Calculated properties

PdIrSe4 in P2/m by r2SCAN+rVV10 => elastic stiffness constant C44 40.7 GPa, elastic stiffness constant C55 22.1 GPa, elastic stiffness constant C66 31.7 GPa, elastic stiffness constant C15 3.5 GPa, elastic stiffness constant C25 -3.1 GPa, elastic stiffness constant C35 27.8 GPa
Cu5AgAl6 in P2/m by r²SCAN => E_form -0.13 eV/atom
C2H9Cl2NNiO4 in P2_1 by r2SCAN+U+rVV10 => net magnetization 0.11 Bohr magnetons per atom
Mg5ZnIn in P4/mmm by r²SCAN => Zn 3d contribution to N(E_F) in states per eV per Zn atom 0.004, In 5s contribution to N(E_F) in states per eV per In atom 0.073, In 5p contribution to N(E_F) in states per eV per In atom 0.54
C12H24B2F8Na5NdO21 in R32 by r2SCAN+rVV10 => mean net atomic charge of Na from Bader analysis 0.90 e, mean net atomic charge of Nd from Bader analysis 2.34 e, mean net atomic charge of H from Bader analysis 0.35 e, mean net atomic charge of B from Bader analysis 2.52 e, mean net atomic charge of C from Bader analysis 1.10 e, mean net atomic charge of O from Bader analysis -1.26 e
V2WFe in Pmma by r²SCAN => mean atomic volume 13.5 Å3/atom
RbNaCu2I4 in I222 by r2SCAN+rVV10 shifted to the HSE06 gap => index of refraction along a at a wavelength of 589 nm 2.01, RI at 589 nm (along b) 1.97, n_c(589 nm) 1.96
K3ReH6 in Fm-3m by r²SCAN => electron density-of-states effective mass 6.1 m0, effective density of states in the conduction band at 300 K 3.8e+20 cm^-3, spacing of the two lowest conduction bands in the spin channel of the CBM 0.00 eV, m_h 6.1 m0, m*_DOS,h 7.0 m0, N_V (300 K) 4.7e+20 cm^-3
Sc3Au4Zn2 in C2/m by r²SCAN => mean atomic volume 18.2 Å3/atom
Sc2ZrIr3 in Cmmm by r²SCAN => interband imaginary permittivity ε″ at 3 eV 13, interband imaginary permittivity ε″ at 5 eV 16
CaU2Si2O10(OH)2·5H2O in P2_1 by r2SCAN + spin-orbit coupling => valence-band spin splitting 0.00 meV, SOC-induced conduction-band spin splitting 1 meV
LiRaP in Pnma by HSE06 => calculated band gap E_g 1.52 eV